r2SCAN run on cubic Au (Fm-3m), in shear on (111) along [-1-12], other stresses relaxed (remark: past the first instability in r2SCAN) finished: minimum Au–Au distance at maximum stress among atoms that are neighbors in the unstrained crystal = 2.81 Å, maximum Au-Au distance at maximum stress among pairs that are neighbors at zero strain = 3.12 Å